First-principles data

[HSE06 on r2SCAN geometries] amorphous InGaZnO4 (cooled at 270 K/ps), Ga atom (neighbours O at 1.78, 1.86 and 1.90 Å; H at 1.60 Å; nearest metal Zn at 3.02 Å; 1.6 Å from the defect) at an O vacancy holding one H (charge +1; as H on metal; the missing O was bonded to 2 In and 2 Ga; nearest metals Ga at 1.9 Å, In at 2.2 Å, Ga at 2.6 Å, In at 2.8 Å and In at 3.5 Å) (remark: such values missed their lab check; a learned potential made the glass): ⁷¹Ga NMR quadrupolar coupling parameter C_Q = -26.5 MHz, ηQ = 0.53